Simulation summary

| formula | space group | system | functional | remark | result |
|---|---|---|---|---|---|
| clean AlN(000-1)-2×2 with Al adatoms | - | reaction Zn(C2H5)2(g) → ZnC2H5* + C2H5* (dissociative adsorption; ZnC2H5 goes to the N rest atom and C2H5 to the Al adatom) at an adatom and the nearest rest atom (bare Al and bare N), 1.00 nm² cell | r²SCAN+rVV10 | this method missed its lab check on barriers; no saddle was found; the barrier from the intact adsorbed state is unknown | activation barrier from the start of the path 0.00 eV |
| clean GaSb(110) | - | reaction P2(g) → P2* (adsorption of a growth species), 1.58 nm² cell | RPBE//r²SCAN+rVV10 | not checked against measurements; includes a rearrangement of the surface | adsorbate binding energy E_b (negative if bound) -0.45 eV |
| Si(100)-(2×1), with one OH and one H on each dimer, and every OH on the same side of the row | - | C atom (in C12H31MoN4; bonded to 3 H and C; one of 6 alike) of reacted Mo(NtBu)2(NMe2)2 (turned into C12H31MoN4 (with H from the slab, on O)), coverage 0.42 per nm² | HSE06 ΔSCF on r²SCAN+rVV10 geometries | not checked against measurements; the surface is metastable, as it has a lower form; other products may be lower | core-level C 1s binding-energy shift (relative to C bonded to 3 H and C in gaseous Mo(NtBu)2(NMe2)2) -0.23 eV |
| 4H-SiC | - | Al_C defect, on the quasi-cubic site of C, net spin 1 μB at charge +2 and 2 μB at charge +1, in a metastable form at charge +1 | HSE | the same atoms are lower as another defect; the spin is unsure; a lower electronic state was found; the carrier changes its orbital on the way; from an extrapolated curve; such barriers missed their lab check, and real ones can be far lower | classical hole capture barrier at charge +1 from the configuration coordinate diagram 0.00 eV |
| Pt | Fm-3m | substitutional Ge (Pt site) at the 1/2⟨110⟩ dislocation of 60° character, Burgers vector 1/2⟨110⟩, line along ⟨110⟩, glide plane (111), one defect per 8.3 Å of line | r²SCAN on PBEsol geometries | this method missed its lab check in other metals | defect–dislocation binding energy, positive for attraction 0.74 eV |
| amorphous In-Ga-Zn-O (In:Ga:Zn = 2:1:2) | - | Ga atom (bonded to 4 O; 3.59 Å from the defect) at interstitial H (charge -1; as a hydroxyl; nearest metals In at 2.7 Å, Zn at 2.7 Å, Zn at 2.7 Å, Ga at 2.9 Å and Zn at 3.0 Å) | r²SCAN | such values missed their lab check; a learned potential made the glass; metals trap two of the electrons, and in HSE06 such forms are almost never as stable as charge +1; includes a lasting rearrangement of the glass | ⁷¹Ga quadrupole coupling constant (C_Q) 9.6 MHz; electric field gradient asymmetry parameter 0.49 |
| the reaction HCHO* → CH2* + O* on Ru(0001) precovered with 1.3 PhEt per nm² | - | 1.59 nm² cell, PhEt: ethylbenzene | r²SCAN+rVV10//rev-vdW-DF2 | the same calculation in rev-vdW-DF2 missed its lab check on clean surfaces' barriers | E_a from the adsorbed reactant 1.11 eV; activation barrier for the back reaction starting from separately adsorbed products 2.26 eV |
| Sn | I41/amd | white-tin-type structure, in tension along [100], other stresses relaxed | r²SCAN | past the peak, where the crystal may have given way | [010] lateral strain at a longitudinal tensile strain of 5% -4.9 % |
| amorphous In-Ga-Zn-O (In:Ga:Zn = 5:1:6) | - | O atom (bonded to 1 In and 2 Zn at 1.92 to 2.11 Å), defect-free, quenched sample 6 | LAK on r²SCAN geometries | such values missed their lab check; a learned potential made the glass | ¹⁷O quadrupole coupling C_Q (eQV_zz/h) 4.09 MHz |
| wet-chemical oxidation by aqueous H2SO5 of the Si-Si bond of Si(OH)F-Si on a Si(100)-like edge of a 10-atom Si cage cluster passivated with H | - | 3 further explicit waters, etchant at 1 mol/L, its parts already together, multistep oxidation | ωB97M-V/SMD//B3LYP-D4 | this method missed its lab check | electronic energy of the pre-reaction complex with respect to the separated reactants -41.7 kJ mol⁻¹; electronic energy of the first saddle point (Si–O bond making with H transfer) relative to the separated-reactant asymptote 2.9 kJ mol⁻¹; E_elec rel. to isolated reactants (INT, adduct) -11.8 kJ mol⁻¹; ΔE(TS2) relative to separated reactants, Si-O formation with Si-Si and O-O cleavage and H transfer 3.0 kJ mol⁻¹; ΔE_elec of the product complex vs. separated reactants -572.5 kJ mol⁻¹ |
| the gas-phase oxidative addition Ru(CH2CHCHCH2)(CO)2 + HBr → RuH(CH2CHCHCH2)Br(CO)2 | - | - | ωB97X-D3(BJ) | a species has a lower, rearranged form | q_Hirshfeld(Ru) in the product 0.28 e |
| gas-phase ion-pair formation e⁻ + Ge(OH)(Me-amd) → Ge(OH)⁺ + Me-amd⁻ + e⁻ | - | Me-amd: N,N'-dimethylacetamidinato | CCSD(T)//ωB97X-D3(BJ) | not checked against measurements | thermodynamic threshold energy at 0 K 8.84 eV |